{"formula": "NbF5···CH3 pre-reaction complex for gas-phase abstraction leading to NbF4 + CH3F", "case": "doublet state", "xc": "ωB97X-D3(BJ)", "molar entropy at 298 K and 1 bar referenced to the isolated reactants [J/(mol K)]": -110.2, "r(Nb–C) for the extra bond linking the two reactants [Å]": 2.80, "Mayer bond order of the extra niobium–carbon bond connecting the two reactant fragments": 0.37, "Hirshfeld charge of the first reactant fragment [e]": -0.14, "total spin population on the atoms of the first reactant": 0.16}
{"formula": "prereaction adduct in the vapor-phase silylation RhCl(CO)2 + Si2Cl6 → Rh(SiCl3)(CO)2 + SiCl4", "case": "multiplicity: singlet", "xc": "ωB97X-D3(BJ)", "molar entropy at 298 K and 1 bar referenced to the isolated reactants [J/(mol K)]": -180.4, "r(Rh–Cl) for the extra bond linking the two reactants [Å]": 2.43, "Mayer bond order of the extra rhodium–chlorine bond connecting the two reactant fragments": 0.39, "r(Cl–Si) for the extra bond linking the two reactants [Å]": 2.97, "Mayer bond order of the extra chlorine–silicon bond connecting the two reactant fragments": 0.18, "Hirshfeld charge of the first reactant fragment [e]": -0.05}
{"formula": "reactant complex of the gas-phase abstraction Co(acac)2 + H → Co(CH3C(O)CHC(CH2)O)(acac) + H2", "case": "quintet; acac: acetylacetonate", "xc": "ωB97X-D3(BJ)", "molar entropy at 298 K and 1 bar referenced to the isolated reactants [J/(mol K)]": -47.1, "Hirshfeld charge of the first reactant fragment [e]": -0.01, "total spin population on the atoms of the first reactant": 3.02}
{"formula": "reactant complex of the gas-phase abstraction MoH2Cp2 + OH → MoHCp2 + H2O", "case": "doublet state", "xc": "ωB97X-D3(BJ)", "molar entropy at 298 K and 1 bar referenced to the isolated reactants [J/(mol K)]": -116.1, "r(Mo–O) for the extra bond linking the two reactants [Å]": 2.01, "Mayer bond order of the extra molybdenum–oxygen bond connecting the two reactant fragments": 0.96, "Hirshfeld charge of the first reactant fragment [e]": 0.29, "total spin population on the atoms of the first reactant": 0.99}
{"formula": "product complex of the gas-phase reaction HfCpCl3 + Si(NH2)4 → Hf(NH2)CpCl2 + SiCl(NH2)3", "case": "singlet; second reactant: a molecular model of an amino group; surface modeled: silicon nitride", "xc": "ωB97X-D3(BJ)", "molar entropy at 298 K and 1 bar referenced to the isolated reactants [J/(mol K)]": -232.9, "r(Hf–N) for the extra bond linking the two reactants [Å]": 2.35, "Mayer bond order of the extra hafnium–nitrogen bond connecting the two reactant fragments": 0.54, "Hirshfeld charge of the first reactant fragment [e]": -0.28}
{"formula": "post-reaction complex of the ligand exchange SiHCl3 + Al(C2H5)3 → SiHCl2CH2CH3 + Al(C2H5)2Cl in the gas phase", "case": "multiplicity: singlet", "xc": "ωB97X-D3(BJ)", "molar entropy at 298 K and 1 bar referenced to the isolated reactants [J/(mol K)]": -171.1, "r(Cl–Al) for the extra bond linking the two reactants [Å]": 2.54, "Mayer bond order of the extra chlorine–aluminum bond connecting the two reactant fragments": 0.34, "Hirshfeld charge of the first reactant fragment [e]": -0.02}
{"formula": "reactant complex of the gas-phase ligand exchange Cu(acac)2 + SiH2Cl2 → Cu(acac)Cl + SiH2ClOC(CH3)(CHC(CH3)(O))", "case": "doublet; acac: acetylacetonate", "xc": "ωB97X-D3(BJ)", "molar entropy at 298 K and 1 bar referenced to the isolated reactants [J/(mol K)]": -149.6, "Hirshfeld charge of the first reactant fragment [e]": 0.02, "total spin population on the atoms of the first reactant": 1.00}
{"formula": "reactant-side complex on the gas-phase abstraction pathway from AlCl3 + H to AlCl2 + HCl", "case": "doublet state", "xc": "ωB97X-D3(BJ)", "molar entropy at 298 K and 1 bar referenced to the isolated reactants [J/(mol K)]": -79.6, "r(Al–H) for the extra bond linking the two reactants [Å]": 2.10, "Mayer bond order of the extra aluminum–hydrogen bond connecting the two reactant fragments": 0.27, "Hirshfeld charge of the first reactant fragment [e]": -0.13, "total spin population on the atoms of the first reactant": 0.28}